First-principles data

- CCHCHCHCC on Al/Ru-terminated RuAl(110): rev-vdW-DF2 smallest bond length between C of the adsorbate and Ru of the surface 1.88 Å, smallest bond length between C of the adsorbate and Al of the surface 2.32 Å, longest carbon-carbon bond length in the adsorbate 1.40 Å, intra-adsorbate C–H bond length 1.09 Å